DFT results

At the r2SCAN+rVV10 level, AuMgSi2Sr in I-4m2, tetragonal shows an average volume per atom of 20 Å^3/atom.